Computed values

PBE gives monoclinic Al2Ga4InYN8 in Pm (-2.4% uniaxial strain along [100]) an electron effective mass of 0.20 electron masses.
PBEsol gives tetragonal zirconium oxysulfide in P4/nmm an electron effective mass of 0.42 electron masses.
PBEsol+D3(BJ) predicts that Ge3Si3N8 in C2 (-0.5% uniaxial strain along [100]) has an electron effective mass of 0.39 electron masses.
rev-vdW-DF2 gives trigonal Ge2SbScSe5 in P3m1 (remark: doubtful) an electron effective mass of 0.57 electron masses.
GLLB-SC predicts that cubic PtZrGe in F-43m has an electron effective mass of 0.87 electron masses.
rev-vdW-DF2 predicts that trigonal CdGe2Br6 in P-3m1 has an electron effective mass of 0.34 electron masses.
r²SCAN gives LaScB2S6 in R-3 an electron effective mass of 1.06 electron masses.
r²SCAN predicts that cubic SnSiO4 in F-43m has an electron effective mass of 0.51 electron masses.
PBEsol+D3(BJ) gives Zn2Al2O5 in P63/mmc an electron effective mass of 0.31 electron masses.
r²SCAN predicts that trigonal AlInYN3 in P3m1 (-3% biaxial strain in the (0001) plane) has an electron effective mass of 0.46 electron masses.
PBEsol predicts that orthorhombic TiZrSr2O6 in Amm2 (at 4 GPa) (remark: doubtful) has an electron effective mass of 2.03 electron masses.
RPBE predicts that a sheet of SnPtS2Se2 (+2.4% biaxial strain in its plane) (remark: doubtful) has an electron effective mass of 0.56 electron masses.
PBE predicts that tetragonal SnGeSi14 in P-42m has an electron effective mass of 0.27 electron masses.
PBE predicts that Ba2ZrTiO6 in Amm2 (+3% biaxial strain in the (001) plane) has an electron effective mass of 1.64 electron masses.
MS2 predicts that tetragonal TaLi2AsO6 in P4/m has an electron effective mass of 0.34 electron masses.
AM05 gives LiTaO3 in R-3c (at 4 GPa) (remark: doubtful) an electron effective mass of 0.62 electron masses.